An In atom (bonded to 6 O; 3.79 Å from the defect) at an O vacancy (charge +2; the missing O was bonded to 2 Ga and 1 Zn; nearest metals Ga at 2.5 Å, Ga at 2.9 Å, Zn at 3.0 Å, Ga at 3.6 Å and In at 3.8 Å) in a-InGaZnO4 at a low density of 4.75 g/cm³ was studied in r²SCAN (remark: not checked against measurements; a learned potential made the glass; without the cell's charged background, about 0.2 eV higher per unit of positive charge; with the core hole its sign may differ), where its initial-state ΔBE(In 1s) vs. the In mean in the defect-free film equals 0.16 eV and its In 1s BE shift (initial state only, same atom, defective minus pristine) equals 0.43 eV.